Calculated properties

With r2SCAN meta-GGA, we obtain for AlMg₃Ca₄ (P4/mmm, #123) a density of states at the Fermi level of 0.65 per eV per atom.
Calculations on Ga₂AgCa₃ (P4/mmm, #123) with r2SCAN meta-GGA yield a density of states at the Fermi level of 0.47 per eV per atom.
Calculations on Rh₁₇La₇P₁₂ (C2/m, #12) with r2SCAN meta-GGA yield a density of states at the Fermi level of 0.40 per eV per atom.
With r2SCAN meta-GGA, we obtain for Ga₄Rh₂Ru (I4/mmm, #139) a density of states at the Fermi level of 0.51 per eV per atom.